Simulation summary

epsilon-Cu3Sn in Pmmn, no. 59 / r²SCAN / electrical resistivity due to phonon scattering at 300 K in the direction of highest conductivity, calculated with r²SCAN 5.47 μΩ cm / r2SCAN electrical resistivity anisotropy ratio (max/min) 1.28 / Ziman resistivity ρe-ph at T = 77 K (r²SCAN) 1.16 μΩ cm / r2SCAN phonon-limited TCR at 300 K 0.350 % per K / electron transport lifetime τtr at 300 K (Drude model, r2SCAN) 14.1 fs / r2SCAN plasma frequency 7.49 eV
RbGaTe2 in C2/c, no. 15 / r2SCAN+rVV10 / theoretical E_gap 1.67 eV
ScNi2B2C in I4/mmm, no. 139 / r²SCAN / cell volume per atom 10.0 A^3/atom
MgAu2HfS4 in P2/m / HSE06 / magnetization M 0.00 Bohr magnetons per atom